Calculated properties

According to DFT (r2SCAN), Sc2ON (space group R-3m) has a nearest-neighbour bond length d(Sc–N) of 2.20 Å and a nearest-neighbour bond length d(Sc–O) of 2.27 Å.
According to DFT (r2SCAN), CaPd2SnSb (space group P4/nmm) has a calcium 3d density of states at the Fermi energy per eV per calcium atom of 0.36, a palladium 4d density of states at the Fermi energy per eV per palladium atom of 0.32, a tin 5s density of states at the Fermi energy per eV per tin atom of 0.087, a tin 5p density of states at the Fermi energy per eV per tin atom of 0.37, an antimony 5s density of states at the Fermi energy per eV per antimony atom of 0.041 and an antimony 5p density of states at the Fermi energy per eV per antimony atom of 0.68.
At the DFT (r2SCAN) level, BaGaGe (space group P63/mmc) shows a formation energy per atom of -0.65 eV/atom.
At the DFT (r2SCAN) level, YbIn3 (space group Pm-3m) shows an ε2 at 0.5 eV excluding the intraband (Drude) term of 75, an ε2 at 0.75 eV excluding the intraband (Drude) term of 106, an ε2 at 1 eV excluding the intraband (Drude) term of 74, an ε2 at 1.25 eV excluding the intraband (Drude) term of 58, an ε2 at 1.5 eV excluding the intraband (Drude) term of 55 and an ε2 at 2 eV excluding the intraband (Drude) term of 22.
At the r2SCAN+rVV10 level, AgInGeSe4 (space group I-4) shows an electron band mass of 0.20 mₑ.
According to DFT (r2SCAN), Sr2BeHfS5 (space group Cmc21) has a mean Bader charge on strontium atoms of 1.55 e, a mean Bader charge on beryllium atoms of 1.68 e, a mean Bader charge on hafnium atoms of 2.28 e and a mean Bader charge on sulfur atoms of -1.41 e.
According to hybrid DFT (HSE06), K3AlS3 (space group C2/m) has a calculated minimum direct band gap of 4.13 eV and a calculated band gap including spin-orbit coupling of 4.03 eV.
According to DFT (r2SCAN), Li2PbRh2O6 (space group C2/m) has a calculated band-gap energy of 1.26 eV.
According to r2SCAN+rVV10, RbEuPS4 (space group P21/m) has an average volume of rubidium atoms by Bader partitioning of 27.9 Å3, an average volume of europium atoms by Bader partitioning of 19.9 Å3, an average volume of phosphorus atoms by Bader partitioning of 9.9 Å3 and an average volume of sulfur atoms by Bader partitioning of 30.8 Å3.
According to r2SCAN shifted to the HSE06 gap, Pr2Ta3O8Se2 (space group Pnnm) (remark: 4f levels left out) has a calculated blueshift of the absorption onset from the bandgap of 0.36 eV, a direct absorption onset at α = 10 μm⁻¹ of 3.16 eV, a direct contribution to the absorption coefficient at 589 nm of 0.43 per μm and a η_max of an ideal 0.5 μm thick solar cell (direct transitions only) of 13.2 %.
According to r2SCAN+rVV10 shifted to the HSE06 gap, potassium tetrathiophosphate (space group Pnma) has a static index of refraction (electronic only) of 1.94, an optical dielectric constant of 3.75, a refractive index at 589 nm of 2.00, a Δn(λ → ∞) of 0.013, a birefringence (λ = 589 nm) of 0.017 and a constringence of 23.
At the DFT (r2SCAN) level, Ba3Mg3Sn8 (space group Immm) shows a formation energy per atom of -0.42 eV/atom.
According to r2SCAN+rVV10, Pb2Bi2Te4S (space group P-3m1) has a principal EFG component Vzz at the S site of -2.05 ×10²¹ V/m², an asymmetry parameter η of the S EFG tensor of 0.00, a S quadrupolar coupling magnitude of 3.44 MHz and a highest ν_NQR(S) of 1.72 MHz.
At the r2SCAN+rVV10 level, SrAu2(NH3)2 (space group C2/m) shows a cell volume per atom of 13.1 A^3/atom.
At the DFT (r2SCAN) level, CuSnP (space group P-6m2) shows a Fermi-level density of states g(EF) in the presence of SOC of 0.23 per eV per atom.
At the DFT (r2SCAN) level, Ca2SiO3(OH)2 (space group Pbca) shows a hole mass along the b-axis of 3.7 mₑ, an effective mass of holes in the a direction of 8.5 mₑ and a hole effective mass along c of 21 mₑ.